the gas-phase reaction RuCp2 + Si(OCH3)(OSiH3)3 → Ru(CH3O)Cp + Si(OSiH3)3(cyclo[CHCHCHCHCH]) (second reactant: a molecular model of a methoxy group; surface modeled: silica) was studied in transition-state theory with Eckart tunneling on ωB97M-V//ωB97X-D3(BJ) (remark: not checked against measurements; another of the model's groups binds in the highest saddle, which may lie too low; a lower saddle may exist), where its log10 of the bimolecular rate constant in cm³/(molecule·s) at 100 °C (high-pressure limit) equals -59.9, its log10 of the bimolecular rate constant in cm³/(molecule·s) at 200 °C (high-pressure limit) equals -50.8, its log10 of the bimolecular rate constant in cm³/(molecule·s) at 300 °C (high-pressure limit) equals -44.8 and its log10 of the bimolecular rate constant in cm³/(molecule·s) at 400 °C (high-pressure limit) equals -40.6.
the gas-phase silylation reaction BBr3 + SiHCl3 → BBr2SiCl3 + HBr was studied in transition-state theory with Eckart tunneling on ωB97M-V//ωB97X-D3(BJ) (remark: not checked against measurements), where its log10 of the bimolecular rate constant in cm³/(molecule·s) at 100 °C (high-pressure limit) equals -37.5, its log10 of the bimolecular rate constant in cm³/(molecule·s) at 200 °C (high-pressure limit) equals -32.8, its log10 of the bimolecular rate constant in cm³/(molecule·s) at 300 °C (high-pressure limit) equals -29.7 and its log10 of the bimolecular rate constant in cm³/(molecule·s) at 400 °C (high-pressure limit) equals -27.4.